Calculated properties

harmonic transition-state theory on r2SCAN+rVV10//rev-vdW-DF2 predicts that the reaction TiBr4* + SiH3* → TiBr3* + SiH3Br* on Si-terminated C49-TiSi2(021) (axes a < c < b) (remark: the same calculation in rev-vdW-DF2 missed its lab check on barriers; the surface itself rearranges; the barrier may be too low, as DFT didn't follow the whole path; DFT didn't follow the whole path) has a lg(k_rev/s⁻¹) at 300 °C, site-normalised, unit coverages of 5.4.
harmonic transition-state theory on rev-vdW-DF2 predicts that the reaction O3* → O2* + O* on Rh(111) precovered with 9.9 O per nm² (1.01 nm² cell) (remark: this method missed its lab check on clean surfaces' barriers; the layer rearranges into a higher form than its reference, and a lower one may exist; the saddle has no imaginary mode on a rigid slab; the search may have missed a lower arrangement of the layer) has a lg(k_rev/s⁻¹) at 300 °C, site-normalised, unit coverages of 0.3.
harmonic transition-state theory on r2SCAN+rVV10//rev-vdW-DF2 predicts that SiI* + H* → HI* + Si* on an Si-terminated tetragonal-phase MoSi2(112) slab (remark: the same calculation in rev-vdW-DF2 missed its lab check on barriers; only an estimate, as no saddle converged) has a lg(k_rev/s⁻¹) at 300 °C, site-normalised, unit coverages of 11.9.
harmonic transition-state theory on r2SCAN+rVV10//rev-vdW-DF2 predicts that the dissociation step *Al(CH3)Cl2 → *AlCl2 + *CH3 on the (110) facet of Mo (remark: the same calculation in rev-vdW-DF2 missed its lab check on barriers; no saddle, as the path falls straight to the products; a reactant or product has no intact minimum; further bonds break past the saddle) has a lg(k_rev/s⁻¹) at 300 °C, site-normalised, unit coverages of 7.0.
harmonic transition-state theory on optB88-vdW//rev-vdW-DF2 predicts that the reaction HCl* + O* → OH* + Cl* on Mo/N-terminated β-Mo2N(001) (remark: the same calculation in rev-vdW-DF2 missed its lab check on barriers; no saddle, as the path falls straight to the products) has a lg(k_rev/s⁻¹) at 300 °C, site-normalised, unit coverages of 1.0.
harmonic transition-state theory on RPBE//rev-vdW-DF2 predicts that the Langmuir–Hinshelwood step Ta(CH3)3Cl(ad) + Al(CH3CH(CH2)CH3)3Cl(ad) → Ta(CH3CH(CH2)CH3)(CH3)3Cl(ad) + Al(CH3CH(CH2)CH3)2Cl(ad) on Al-terminated Al3Ta(110) (remark: a pose with a barely broken bond is lower) has a lg(k_rev/s⁻¹) at 300 °C, site-normalised, unit coverages of -3.0.
harmonic transition-state theory on RPBE//rev-vdW-DF2 predicts that AlClI* → AlI* + Cl* on Al/Co-terminated CoAl(110) (remark: the barrier may be far too high, as the path may not begin at the reactant's lowest pose) has a lg(k_rev/s⁻¹) at 300 °C, site-normalised, unit coverages of 8.8.
harmonic transition-state theory on optB88-vdW//rev-vdW-DF2 predicts that the reaction chain-C6* → 2 CCC* on Si-terminated tetragonal WSi2(112) (chain-C6: a chain of bare carbon atoms) (remark: the same calculation in rev-vdW-DF2 missed its lab check on barriers; the surface itself rearranges) has a lg(k_rev/s⁻¹) at 300 °C, site-normalised, unit coverages of -4.4.
harmonic transition-state theory on rev-vdW-DF2 gives surface decomposition of SiCl2I* to SiCl2* + I* on the Si termination of TaSi2(10-12) (remark: this method missed its lab check on barriers; the surface itself rearranges) a lg(k_rev/s⁻¹) at 300 °C, site-normalised, unit coverages of 8.8.
harmonic transition-state theory on RPBE//rev-vdW-DF2 gives CH3C* → CH2C* + H* on Si/Ti-terminated Ti5Si3(0001) (remark: its magnetic state may differ from rev-vdW-DF2's; the program warned about an electronic state; the barrier may be too low, as DFT didn't follow the whole path) a lg(k_rev/s⁻¹) at 300 °C, site-normalised, unit coverages of 1.3.
harmonic transition-state theory on r2SCAN+rVV10//rev-vdW-DF2 predicts that surface decomposition of Ru(C2H5)Cl3* to Ru(C2H4)Cl3* + H* on the Al termination of RuAl(100) (remark: the same calculation in rev-vdW-DF2 missed its lab check on barriers; the program warned about an electronic state) has a lg(k_rev/s⁻¹) at 300 °C, site-normalised, unit coverages of 1.2.
harmonic transition-state theory on RPBE//rev-vdW-DF2 predicts that the reaction cyclo[CCCHCHCH]* → CHCHCHCC* on Al-terminated θ-CuAl2(001) has a lg(k_rev/s⁻¹) at 300 °C of 7.2.